Compound, Space group, Case, Method, Result
PbCaF₆, Fm3̄m, -, HSE06@PBE, computed smallest valence-to-conduction band gap at the same k-point 6.002 eV
Zn₃V, Pm3̄m, at 8 GPa, GGA-PBEsol, bulk modulus K 172 GPa